ZnAl₄ON₄ (Cmc2₁) by r2SCAN -> E_form -1.65 eV/atom
LuBO₃ (P-62c) by r2SCAN -> E_form -3.26 eV/atom
InGaO₃ (R-3) by r2SCAN -> bulk elastic modulus 202 GPa
TeSeO₄(021) (Pbam) by r2SCAN+rVV10 -> γ_surf 0.39 J m⁻²
IrV₂O₆ (P2₁/c) by r2SCAN -> shear modulus of elasticity 95 GPa, Young's modulus of elasticity 248 GPa
SiTeS (P2₁/c) by r2SCAN+rVV10 -> shear modulus of elasticity 7 GPa, Young's modulus of elasticity 18 GPa
α-Zr₅Si₄ by r2SCAN -> e-ph-limited resistivity at 300 K, minimised over current direction 67.38 μΩ cm
2H-TaS₂ by Meep, on r2SCAN+rVV10 -> wire-grid PER at 365 nm 17.2 dB, optical transmission through the wire-grid polarizer (WGP) at 365 nm 73 %
RbTlO₂ (R-3m) by r2SCAN -> total magnetic moment per atom 0.00 μ_B/atom
MoF₃ (R-3c) by r2SCAN+U -> total magnetic moment per atom 0.00 μ_B/atom
Ni₃Be₂Zn (P-3m1) by r2SCAN (remark: the magnetic order is undecided) -> highest magnetic moment on any atom 0.14 μ_B, magnetization 0.07 T, absolute DOS spin polarization at E_F 15 %, energetic preference for ferromagnetism over the lowest-lying alternative ordering 2 meV per magnetic atom
V₅MoN₆(10-11) (P-62m) by r2SCAN -> γ_surf 3.27 J m⁻²
Nb₃Cu (Pm-3n) by r2SCAN -> shear modulus of elasticity 72 GPa, Young's modulus of elasticity 190 GPa
Y₄ZrIr₂ (C2/c) by phonons alone in r2SCAN, at 300 K -> r2SCAN electron mean free path at 300 K 1.4 nm
Tl₄Si₂Te₅Se (C2) by r2SCAN+rVV10 -> bulk elastic modulus 15 GPa
BeNiO₂ (Fdd2) by r2SCAN+U -> shear modulus of elasticity 84 GPa, Young's modulus of elasticity 216 GPa